DFT results

Crystal	Space group	Theory	Formation energy [eV per atom]
MgHg2S3	P3m1	GGA-PBEsol	-0.58